{"formula": "Sr2IrO4", "sg": "I4/mmm", "xc": "r²SCAN", "field gradient Vzz (Ir) [×10²¹ V/m²]": -10.5, "field gradient's asymmetry (Ir)": 0.00}
{"formula": "tetragonal NbAs(001)/hexagonal Al₅C₃N(0001) Schottky contact", "xc": "r²SCAN+rVV10 with HSE06 band edges", "remark": "this method failed a lab check: a barrier's change between two metals on one substrate", "electron barrier [eV]": 1.61, "hole barrier [eV]": 0.69}
{"formula": "Hf₂FePt₉", "sg": "P4/mmm", "xc": "r²SCAN", "field gradient Vzz (Hf) [×10²¹ V/m²]": -0.56, "field gradient's asymmetry (Hf)": 0.10, "quadrupole coupling size (Hf) [MHz]": 45.4, "highest NQR line (Hf) [MHz]": 9.72}
{"formula": "Mg₂NF", "sg": "I4₁/amd", "case": "Fᵢ, in the growth regime where the defect forms most readily", "xc": "r²SCAN with HSE06 band edges", "formation energy with Fermi level in mid gap [eV]": 2.30}
{"formula": "Rb2Hg2SnBr8", "sg": "C2/m", "xc": "r²SCAN+rVV10", "quadrupole coupling size (Hg) [MHz]": 421, "highest NQR line (Hg) [MHz]": 212}
{"formula": "LaSe₂", "sg": "P2₁/c", "xc": "HSE06 with spin–orbit coupling", "undoped conductivity over relaxation time (best conducting, 300 K) [×10¹⁸ per Ω m s]": 1.5e-05, "undoped conductivity over relaxation time (second, 300 K) [×10¹⁸ per Ω m s]": 9.7e-06}
{"formula": "ZrTi₂Ir₂In₃", "sg": "Amm2", "case": "Mössbauer signal from 193Ir nuclei", "xc": "r²SCAN", "quadrupole splitting (Ir) [mm/s]": 2.49, "field gradient Vzz (Ir) [×10²¹ V/m²]": 15.9, "field gradient's asymmetry (Ir)": 0.28}
{"formula": "ZrNiAuAl", "sg": "P63mc", "case": "197Au Mössbauer spectrum", "xc": "r²SCAN", "quadrupole splitting (Au) [mm/s]": -0.25, "field gradient Vzz (Au) [×10²¹ V/m²]": -2.35, "field gradient's asymmetry (Au)": 0.00}